Calculations on CoPtCu$_{2}$ (P2/m) (using the CoPtNi$_{2}$ cell parameters) with PBE yield a mean distance to the nearest neighbour of 2.579 Å and a mean distance from the Cu site to its 12 nearest neighbours of 2.591 Å.

With PBE0@PBE, we obtain for an ultrathin sheet of ordered In$_{0.5}$Ga$_{0.5}$Se (using the InGaS$_{2}$ cell parameters) a calculated band gap of 3.15 eV.

Calculations on Zr3VS8 (P2/m) with PBE+D3(BJ) yield a formation energy of -1.45 eV/atom.

Calculations on rutile TiO2 (P42/mnm) (+1.5% biaxial strain in the (001) plane) with PBEsol (remark: without LO-TO splitting) yield a highest zone-center phonon frequency of 770 cm-1. In the lab, unstrained TiO2 (rutile, P42/mnm) shows a highest zone-centre phonon of 826 cm⁻¹ (Raman-active B2g mode).